Simulation summary

- HfNbV2O8 (P2), spins alternating (001) planes: PBE ρ 5.543 g/cm3, mean nearest-neighbour distance 1.953 Å